First-principles data

Compound  Case  Functional  Remark  Result
amorphous In-Ga oxide (In:Ga = 2:1)  O atom (bonded to 2 In and 1 Ga; to 3 In and 1 Ga without the defect; 2.55 Å from the defect) at interstitial H (charge -1; as H on metal; nearest metals In at 1.7 Å, In at 2.7 Å, In at 2.9 Å, In at 3.3 Å and In at 3.4 Å)  DFT-r2SCAN  such values missed their lab check; a learned potential made the glass; usually not the lowest form at this charge; includes a lasting rearrangement of the glass  electric quadrupole coupling constant C_Q of the O-17 nucleus -4.75 MHz; ηQ 0.27
gallium zinc oxide (amorphous, 1 Ga per 5 Zn)  O atom (bonded to 4 Zn at 1.90 to 2.03 Å), defect-free, melt-quenched sample 4  HSE06 on r²SCAN geometries  such values missed their lab check; a learned potential made the glass  electric quadrupole coupling constant C_Q of the O-17 nucleus 2.41 MHz
indium gallium oxide (amorphous, 3 In per 1 Ga)  O atom (bonded to 1 In and 2 Ga at 1.85 to 2.18 Å), defect-free, melt-quenched sample 7  HSE06 on r²SCAN geometries  such values missed their lab check; a learned potential made the glass  electric quadrupole coupling constant C_Q of the O-17 nucleus -5.36 MHz
gallium zinc oxide (amorphous, 1 Ga per 1 Zn)  O atom (bonded to 2 Ga and 1 Zn at 1.81 to 2.06 Å), defect-free, melt-quenched sample 3  DFT-r2SCAN  such values missed their lab check; a learned potential made the glass  electric quadrupole coupling constant C_Q of the O-17 nucleus 4.64 MHz; ηQ 0.58
amorphous In-Ga oxide (In:Ga = 1:1)  O atom (bonded to 2 In and 1 Ga; 3.70 Å from the defect) at an O vacancy holding one H (charge +1; as H on metal; the missing O was bonded to 1 In and 2 Ga; nearest metals Ga at 1.6 Å, In at 2.1 Å, Ga at 2.1 Å, In at 3.5 Å and Ga at 3.7 Å)  DFT-r2SCAN  such values missed their lab check; a learned potential made the glass  electric quadrupole coupling constant C_Q of the O-17 nucleus 4.23 MHz; ηQ 0.55
indium gallium oxide (amorphous, 1 In per 2 Ga)  O atom (bonded to 1 In and 2 Ga; 3.28 Å from the defect) at interstitial H (charge +1; as a hydroxyl; nearest metals Ga at 2.5 Å, In at 2.6 Å, Ga at 2.7 Å, Ga at 2.8 Å and In at 3.2 Å)  HSE06 on r²SCAN geometries  such values missed their lab check; a learned potential made the glass  electric quadrupole coupling constant C_Q of the O-17 nucleus 5.55 MHz
indium zinc oxide (amorphous, 1 In per 3 Zn)  O atom (bonded to 4 Zn; 2.70 Å from the defect) at interstitial H (charge +1; as a hydroxyl; nearest metals Zn at 2.4 Å, Zn at 2.5 Å, Zn at 2.7 Å, In at 2.8 Å and Zn at 3.0 Å)  LAK on r²SCAN geometries  such values missed their lab check; a learned potential made the glass; the sign means little, as η is near 1  electric quadrupole coupling constant C_Q of the O-17 nucleus 1.33 MHz
amorphous In-Ga-Zn-O (In:Ga:Zn = 2:3:1)  O atom (bonded to 2 Ga and 2 Zn; to 2 Ga and 1 Zn without the defect; 2.54 Å from the defect) at interstitial H (charge -1; as H on metal; nearest metals Ga at 1.5 Å, Ga at 2.5 Å, Ga at 2.7 Å, In at 2.9 Å and In at 3.2 Å)  HSE06 on r²SCAN geometries  such values missed their lab check; a learned potential made the glass; usually not the lowest form at this charge  electric quadrupole coupling constant C_Q of the O-17 nucleus -4.58 MHz
amorphous In-Ga-Zn oxide (In:Ga:Zn = 3:2:1)  O atom (bonded to 2 In, 1 Ga and 1 Zn at 1.96 to 2.32 Å), defect-free, quenched sample 8  HSE06 on r²SCAN geometries  such values missed their lab check; a learned potential made the glass  electric quadrupole coupling constant C_Q of the O-17 nucleus -2.70 MHz
amorphous In-Ga-Zn oxide (In:Ga:Zn = 1:3:2)  O atom (bonded to 2 In and 2 Ga; 3.81 Å from the defect) at interstitial H (charge +1; as a hydroxyl; nearest metals Ga at 2.4 Å, Ga at 2.5 Å, Ga at 2.5 Å, Zn at 2.6 Å and In at 3.1 Å)  DFT-r2SCAN  such values missed their lab check; a learned potential made the glass  electric quadrupole coupling constant C_Q of the O-17 nucleus 4.38 MHz; ηQ 0.25
amorphous In-Ga-Zn oxide (In:Ga:Zn = 2:1:1)  O atom (bonded to 3 In and 1 Ga; 3.55 Å from the defect) at interstitial H (charge +1; as a hydroxyl; nearest metals Ga at 2.3 Å, In at 2.6 Å, In at 2.8 Å, Ga at 3.1 Å and In at 3.2 Å)  DFT-r2SCAN  such values missed their lab check; a learned potential made the glass; includes a lasting rearrangement of the glass  electric quadrupole coupling constant C_Q of the O-17 nucleus 2.54 MHz; ηQ 0.49
amorphous Ga2O3  O atom (bonded to 3 Ga; 3.82 Å from the defect) at an O vacancy holding two H (charge 0; as two H on metals; the missing O was bonded to 3 Ga; nearest metals Ga at 1.8 Å, Ga at 1.9 Å, Ga at 2.0 Å, Ga at 2.8 Å and Ga at 3.2 Å)  HSE06 on r²SCAN geometries  such values missed their lab check; a learned potential made the glass  electric quadrupole coupling constant C_Q of the O-17 nucleus 6.14 MHz
amorphous In-Ga-Zn-O (In:Ga:Zn = 1:1:4)  O atom (bonded to 1 In, 1 Ga and 2 Zn; 2.47 Å from the defect) at an O vacancy holding one H (charge +1; as H on metal; the missing O was bonded to 2 Ga and 2 Zn; nearest metals Ga at 1.8 Å, Ga at 1.9 Å, Zn at 2.5 Å, Zn at 2.7 Å and Zn at 3.3 Å)  LAK on r²SCAN geometries  such values missed their lab check; a learned potential made the glass; includes a lasting rearrangement of the glass  electric quadrupole coupling constant C_Q of the O-17 nucleus -2.47 MHz
amorphous In-Ga-Zn-O (In:Ga:Zn = 5:1:6)  O atom (bonded to 2 In and 2 Zn; 3.11 Å from the defect) at an O vacancy (charge 0; the missing O was bonded to 2 In and 2 Zn; nearest metals In at 1.8 Å, In at 1.9 Å, Zn at 2.0 Å, Zn at 2.6 Å and Ga at 3.7 Å)  HSE06 on r²SCAN geometries  such values missed their lab check; a learned potential made the glass  electric quadrupole coupling constant C_Q of the O-17 nucleus 2.35 MHz
gallium zinc oxide (amorphous, 1 Ga per 2 Zn)  O atom (bonded to 2 Ga and 1 Zn; 2.95 Å from the defect) at an O vacancy with one H 4.0 Å away (charge -1; as H on metal; the missing O was bonded to 1 Ga and 2 Zn; the metals nearest to the vacant site are Zn at 1.4 Å, Zn at 1.7 Å, Ga at 2.1 Å, Ga at 3.1 Å and Zn at 3.2 Å)  DFT-r2SCAN  such values missed their lab check; a learned potential made the glass; metals trap two of the electrons, and in HSE06 such forms are almost never as stable as charge +1; the sign means little, as η is near 1  electric quadrupole coupling constant C_Q of the O-17 nucleus -4.38 MHz; ηQ 0.98
amorphous In-Ga-Zn-O (In:Ga:Zn = 5:1:3)  O atom (bonded to 3 In and 1 Zn; 2.76 Å from the defect) at an O vacancy with one H 2.5 Å away (charge -1; as H on metal; the missing O was bonded to 3 In and 1 Zn; the metals nearest to the vacant site are In at 1.6 Å, In at 1.8 Å, Zn at 2.7 Å, In at 2.7 Å and In at 3.3 Å)  HSE06 on r²SCAN geometries  such values missed their lab check; a learned potential made the glass; metals trap two of the electrons, and in HSE06 such forms are almost never as stable as charge +1  electric quadrupole coupling constant C_Q of the O-17 nucleus 2.74 MHz